Calculated properties

Calculations on Ti3ZrO8 (Pm, no. 6) (ε_[010] = -1.2%, uniaxial) with SG4 yield a hole mass (harmonic mean over directions) of 1.557 m_e, an energy relative to the unstrained cell of 1.791 meV/atom and a uniaxial stress, positive in tension of -3.671 GPa. With r2SCAN, we obtain for Hg4KRbCs6P4 (Cm, no. 8) (remark: doubtful) a hole mass (harmonic mean over directions) of 1.633 m_e. Calculations on HfS3 (P2_1/m, no. 11) (ε_[100] = -1.5%, uniaxial) with GLLB-SC yield a hole mass (harmonic mean over directions) of 0.760 m_e. Calculations on Mg2Sn2SeTe3 (P3m1, no. 156) with r2SCAN+rVV10 yield a hole mass (harmonic mean over directions) of 0.604 m_e. With r2SCAN, we obtain for TiMn2ZnO6 (R3, no. 146) (remark: doubtful) a hole mass (harmonic mean over directions) of 2.832 m_e. Calculations on Ge4SeTe3 (Cm, no. 8) with r2SCAN yield a hole mass (harmonic mean over directions) of 0.212 m_e. Calculations on Al4GaAsSb4 (Imm2, no. 44) with mBJ yield a hole mass (harmonic mean over directions) of 0.225 m_e. Calculations on Cd6S5Se (R3m, no. 160) (external pressure of 1 GPa) with BLYP+D3(BJ) yield a hole mass (harmonic mean over directions) of 0.380 m_e. With r2SCAN, we obtain for Mg2InSbO6 (R3) (remark: doubtful) a hole mass (harmonic mean over directions) of 3.019 m_e. With r2SCAN+D3(BJ), we obtain for C10H8N2S2 (P2_1/c, no. 14) (external pressure of 4.5 GPa) a hole mass (harmonic mean over directions) of 1.151 m_e. Calculations on tialite (TiAl2O5) (ε_biax = +2.4% in the (001) plane, all other strains zero) with r2SCAN yield a hole mass (harmonic mean over directions) of 1.007 m_e, an energy relative to the unstrained cell of 16.93 meV/atom and a mean in-plane stress, positive in tension of 10.94 GPa. With PBEsol, we obtain for ilmenite-type SnCdO3 (ε_[1-100] = +1.2%, uniaxial) (remark: doubtful) a hole mass (harmonic mean over directions) of 2.739 m_e. Calculations on ZnCd2MgTe4 (P3m1, no. 156) with PBEsol yield a hole mass (harmonic mean over directions) of 0.228 m_e. With r2SCAN+D4, we obtain for C6Cl2N2S4 (P2_1/c, no. 14) (ε_biax = +2.4% in the (001) plane, all other strains zero) (remark: doubtful) a hole mass (harmonic mean over directions) of 3.653 m_e. Calculations on SnZrPb2O6 (Pm, no. 6) with r2SCAN yield a hole mass (harmonic mean over directions) of 0.925 m_e. Calculations on RbTe (P-62m, no. 189) (external pressure of 2 GPa) with r2SCAN yield a hole mass (harmonic mean over directions) of 1.198 m_e.